With LAK on r2SCAN geometries, we obtain for InGaZnO4 (R3m) with Ge on 25% of the Zn sites (3.1×10²¹ cm⁻³) (crystal with Ga and Zn in separate layers, periodic array of neutral dopants, at the undoped r2SCAN lattice, site symmetry m, no spin-orbit coupling) (remark: not checked against measurements; the host is distorted throughout the cell; the valence band edge is ill-defined) a shift on doping of the fourth-lowest level into which the valence band edge splits of 1.024 eV and a spectral weight of the fourth-lowest level into which the valence band edge splits of 9 %.